DFT results

Task: estimate the LDA result for PtSeTe (space group P3m1, no. 156).
Answer: volume per atom 21.2 Å^3/atom

Q: What does r²SCAN give for CdHgAsBr (space group R3m, no. 160)?
A: The ΔH<sub>f</sub> is -0.33 eV/atom.

Q: What does r²SCAN give for W2MoO6 (space group P3m1)?
A: The conduction-band effective mass is 0.63 m_e.

Task: estimate the PET-MAD-S 1.6 (machine-learned potential) result for Sc3La (space group Fm-3m).
Answer: lowest ω<sub>opt</sub>(Γ) (< 0 if imaginary) 72.33 cm-1

Task: estimate the GGA-PBE result for Ti<sub>4</sub>ZnGeC<sub>2</sub> (space group P-6m2, no. 187).
Answer: ΔH<sub>f</sub> -0.73 eV/atom

Task: estimate the r²SCAN result for PbSnSTe (space group P4/mmm, no. 123) (at 1 GPa).
Answer: volume per atom 29.6 Å^3/atom

Q: What does GFN1-xTB (tight binding) give for ordered Sn<sub>0.375</sub>Ge<sub>0.625</sub> (space group P3m1, no. 156) (at 0.5 GPa) (remark: without LO-TO splitting)?
A: The highest Γ-point phonon frequency is 239 cm-1.

Task: estimate the PBE+D3(BJ) result for AuBiAsI (space group R3m, no. 160).
Answer: calculated VBM–CBM gap 0.15 eV